Computed values

* ZnCdMg2O4 [P3m1, no. 156], +2.25% shear strain between [1-100] and [0001]: MACE-MPA-0 (machine-learned potential) energy relative to the unstrained structure 0.617 meV/atom, shear stress τ 0.664 GPa
* zinc-blende indium antimonide, +3% biaxial strain in the (001) plane, other dimensions held: GGA-PBEsol energy relative to the unstrained structure 16.93 meV/atom, avg. in-plane stress (+ = tension) 2.453 GPa
* MoSTe, freestanding sheet, -1% uniaxial strain along a shortest lattice vector: PBEsol+D3(BJ) energy relative to the unstrained structure 1.184 meV/atom, in-plane uniaxial stress (+ tensile, − compressive) -1.241 N/m
* NdMg [P4/mmm, no. 123], -1% biaxial strain in the (001) plane: GGA-PBEsol (remark: doubtful: the cell may not be fully relaxed) energy relative to the unstrained structure 37.76 meV/atom, avg. in-plane stress (+ = tension) -0.359 GPa
* Fe2CoNi [Pmma], +2% biaxial strain in the (010) plane: MEAM (force field) (remark: doubtful: it relaxed to a cell whose proportions differ from the given one's by over 8%) energy relative to the unstrained structure 6.855 meV/atom, avg. in-plane stress (+ = tension) 4.303 GPa
* rhombohedral barium titanate, -2.4% uniaxial strain along [1-100]: SevenNet-l3i5 (machine-learned potential) energy relative to the unstrained structure 2.890 meV/atom, applied uniaxial stress (σ > 0 for tension) -3.784 GPa
* Al2NP [P3m1, no. 156], +1% biaxial strain in the (11-20) plane: PET-OMAD-S (machine-learned potential) energy relative to the unstrained structure 2.118 meV/atom, avg. in-plane stress (+ = tension) 2.115 GPa
* GeSi3O8 [P321, no. 150], +2% biaxial strain in the (0001) plane: MACE-MPA-0+D3(BJ) (machine-learned potential) energy relative to the unstrained structure 2.711 meV/atom, avg. in-plane stress (+ = tension) 1.272 GPa
* α-MgCl2 [R-3m], -1.2% biaxial strain in the (0001) plane: MACE-MPA-0+D3(BJ) (machine-learned potential) energy relative to the unstrained structure 1.979 meV/atom, avg. in-plane stress (+ = tension) -1.226 GPa
* SnTiSr2O6 [I4/m, no. 87], +2.4% biaxial strain in the (001) plane: rigid-ion Morse (force field) (remark: doubtful) energy relative to the unstrained structure 11.98 meV/atom, avg. in-plane stress (+ = tension) 5.996 GPa
* 1T-tin diselenide, -0.75% uniaxial strain along [1-100]: PET-OMat-S+D3(BJ) (machine-learned potential) energy relative to the unstrained structure 0.397 meV/atom, applied uniaxial stress (σ > 0 for tension) -0.678 GPa
* Hf4SSe7 [P3m1], +2% biaxial strain in the (0001) plane, other dimensions held: LDA energy relative to the unstrained structure 7.691 meV/atom, avg. in-plane stress (+ = tension) 2.865 GPa